Calculated properties

Calculations on interstitial H near the interface of amorphous Al2O3 on ZnO(11-20) (4.2 Å into the amorphous Al2O3 from interface 2, bonded to 1 O at charge +1, bonded to 1 Al at charge -1) with r2SCAN meta-GGA (remark: one site in one model; one charge is only metastable; includes a wider rearrangement of the stack; not converged with the cell's size; the same calculation in HSE06 missed its lab check) yield a (+1/-1) charge transition level above the VBM of ZnO of 2.79 eV.